crystal	system	theory	remark	energy referenced to the AbbA BccB configuration [meV per unit cell]	interlayer spacing d (between the facing atomic planes) [angstrom]
parallel bilayer of GaS in AbbA AbbA stacking	biaxial strain of +2%, stacking sequence read from the bottom up, capital letters denote anions	r²SCAN+rVV10	not checked against measurements	68.95	3.828